hybrid DFT (HSE06) run on Ti2Sn3O10 (Cmm2) finished: calculated E_g^dir = 3.59 eV
hybrid DFT (HSE06) run on ZrGeO4 (I41/a) finished: calculated E_g^dir = 5.93 eV
hybrid DFT (HSE06) run on MgSnAs2 (P-4m2) finished: calculated E_g^dir = 0.69 eV, calculated band gap including spin-orbit coupling = 0.58 eV
HSE06+D3 run on ScSb3Te6 (R-3m) finished: calculated E_g^dir = 0.73 eV, calculated band gap including spin-orbit coupling = 0.63 eV, ρ_calc = 6.53 g/cm³, energy relative to the most stable decomposition products = 11 meV/atom
hybrid DFT (HSE06) run on Ga(NH3)2F3 (C2/m) finished: calculated E_g^dir = 7.64 eV
hybrid DFT (HSE06) run on TlTeI3 (P2_1/c) finished: calculated E_g^dir = 1.75 eV
hybrid DFT (HSE06) run on Ag2Al2Se3S (C2) finished: calculated E_g^dir = 2.49 eV, calculated band gap including spin-orbit coupling = 2.45 eV, ρ_calc = 4.68 g/cm³, energy relative to the most stable decomposition products = 4 meV/atom
hybrid DFT (HSE06) run on Zn3MnS4 (P3m1) finished: calculated E_g^dir = 3.44 eV